Simulation summary

Formula; Symmetry; System; Method; Remark; Result
InP; No. 216; substitutional Sn on the In site at the (111) intrinsic stacking fault, charge q = +1, vs. the same site in the bulk on the polar fault's lower-energy side; r2SCAN (VASP); "not checked against measurements; uncertain by about 0.005 eV from the potential step across the fault"; "segregation energy in a hexagonally stacked layer 0.4 Å from the fault centre towards the cation face 0.018 eV; segregation energy E_seg (negative if favourable) in locally hexagonal stacking, 3.0 Å from the fault centre on the anion-face side 0.035 eV; site energy at 3.9 Å from the fault center toward the cation face (cubic stacking) 0.000 eV; site energy at 10.7 Å from the fault center toward the cation face (cubic stacking) 0.000 eV"
SiC; P63mc; Sn on Si's site at the triple Shockley stacking fault (5,3) on (0001), 4H polytype, Zhdanov numbers counted towards the Si face, charge 0, relative to its hexagonal site in the bulk; PBEsol on rescaled r2SCAN geometries (VASP); not checked against measurements; "segregation energy E_seg (negative if favorable) in locally cubic stacking, 0.9 Å from the fault center on the anion-face side 0.040 eV; segregation energy in a hexagonally stacked layer 1.6 Å from the fault centre towards the cation face -0.002 eV"